First-principles data

1. MoY3Na3O8 in C2/m: r²SCAN+U volume 14 Å³ per atom
2. NbAlSrO5 in C2/c: DFT-r2SCAN formation energy -3.2 eV per atom
3. Zn3Rh3Sb in R-3m: DFT-r2SCAN bulk modulus 159 GPa
4. GaZr3N in Cmcm: DFT-r2SCAN bulk modulus 153 GPa
5. Heusler InAu2Y in Fm-3m: DFT-r2SCAN (remark: metallic, and in good metals electrons carry most of the heat) electronic thermal conductivity by Wiedemann Franz at 300 K 35 W/(m K), bulk over shear modulus 4.50, longitudinal sound speed 3.33 km/s, transverse sound speed 1.38 km/s, mean sound speed 1.56 km/s, Debye temperature 169 K, minimum lattice thermal conductivity 0.45 W/(m K)
6. PuSr2KO5 in Immm: DFT-HSE06 theoretical band gap 2.9 eV
7. TiZnCsOF5 in Imma: DFT-r2SCAN theoretical least direct gap 3.65 eV
8. Ta2CeSr2N6 in I4/mmm: DFT-r2SCAN volume 15 Å³ per atom
9. Mo2ScO7F in P2/c: DFT-r2SCAN bulk over shear modulus 2.17, longitudinal sound speed 6.61 km/s, transverse sound speed 3.53 km/s, mean sound speed 3.94 km/s, Debye temperature 499 K, minimum lattice thermal conductivity 1.4 W/(m K)
10. GaRa2GeN in P21/m: r²SCAN+rVV10 electrons per atom (filled shells, Ga 4s) 1.1, band centre from the valence band top (filled shells, Ga 4s) -6.65 eV, electrons per atom (filled shells, Ga 4p) 1.8, band centre from the valence band top (filled shells, Ga 4p) -3.13 eV, electrons per atom (filled shells, Ge 4s) 1.5, band centre from the valence band top (filled shells, Ge 4s) -7.57 eV
11. Cr2S2BrCl in Pmm2: r²SCAN+rVV10 mean Bader basin volume (Cr) 9.6 Å³, mean Bader basin volume (S) 22.8 Å³, mean Bader basin volume (Br) 33.1 Å³, mean Bader basin volume (Cl) 28.4 Å³
12. Rh2CaGe2 in I4/mmm: DFT-r2SCAN shear modulus 63.1 GPa, Young's modulus 160 GPa, Poisson ratio 0.26, density 7.27 g/cm³, hydrostatic bulk modulus 111 GPa, universal anisotropy index 0.23
13. Hg5CrO6 in C2/c: r²SCAN+U mean Bader basin volume (Hg) 24.1 Å³, mean Bader basin volume (Cr) 7.4 Å³, mean Bader basin volume (O) 14.8 Å³
14. Ga6RuY2 in P-3m1: DFT-r2SCAN mean interband ε2 from 800 to 2500 nm 46
15. Ti2CBi in Pmmn: r²SCAN+rVV10 electrons per atom (filled shells, Ti 3d) 2.8, band centre from the Fermi level (filled shells, Ti 3d) -2.50 eV, electrons per atom (filled shells, C 2p) 3.4, band centre from the Fermi level (filled shells, C 2p) -3.78 eV, electrons per atom (filled shells, Bi 6s) 1.8, band centre from the Fermi level (filled shells, Bi 6s) -11.07 eV
16. Bi2CoHo6 in P-62m: r²SCAN+rVV10 formation energy -0.6 eV per atom
17. Pd2Sr2Ge in Fdd2: DFT-r2SCAN interband ε2 (0.5 eV) 47, interband ε2 (0.75 eV) 32, interband ε2 (1 eV) 39, interband ε2 (1.25 eV) 32, interband ε2 (1.5 eV) 25, interband ε2 (2 eV) 14
18. Ti4V3Mn5 in Amm2: DFT-r2SCAN electrons per atom (filled shells, Ti 3d) 2.9, band centre from the Fermi level (filled shells, Ti 3d) -1.53 eV, electrons per atom (filled shells, V 3d) 4.0, band centre from the Fermi level (filled shells, V 3d) -1.81 eV, electrons per atom (filled shells, Mn 3d) 5.8, band centre from the Fermi level (filled shells, Mn 3d) -2.19 eV
19. ZnSr3Ge2O8 in P-3m1: DFT-r2SCAN bulk over shear modulus 2.41, longitudinal sound speed 5.51 km/s, transverse sound speed 2.85 km/s, mean sound speed 3.19 km/s, Debye temperature 398 K, minimum lattice thermal conductivity 1.1 W/(m K)
20. GaNi4P in Pmc21: DFT-r2SCAN electrons per atom (filled shells, P 3p) 3.8, band centre from the Fermi level (filled shells, P 3p) -5.92 eV
21. Zn9Hf2La in R-3m: DFT-r2SCAN mean Bader basin volume (La) 21.7 Å³, mean Bader basin volume (Hf) 17.2 Å³, mean Bader basin volume (Zn) 16.2 Å³
22. C26H18N8O6 in P-1: r²SCAN+rVV10 electron density of states mass 8.5 m_e, effective density of conduction states at 300 K 6.2e+20 per cm³, distance to the next conduction band 0.06 eV, hole mass 31 m_e, hole density of states mass 11 m_e, effective density of valence states at 300 K 8.9e+20 per cm³
23. lindgrenite (Cu3Mo2O10H2): r²SCAN+U energy above hull 0.0 meV/atom, density 4.31 g/cm³; vs observed: density 4.26 g/cm³ (lindgrenite, single crystal, measured specific gravity)
24. CdHf2 in I4/mmm: DFT-r2SCAN absorption of a small sphere in water (400 to 700 nm) 13 μm²/μm³, absorption of a small sphere in water (700 to 1350 nm) 4.6 μm²/μm³